[hybrid DFT (HSE06)] Al2Si2S3O3 in P1 (remark: doubtful: the cell and its end members may not have kept one structure): energy of mixing ΔE_mix (reference states: AlSiO3 and AlSiS3, both in space group P-31m) = 119.1 meV atom⁻¹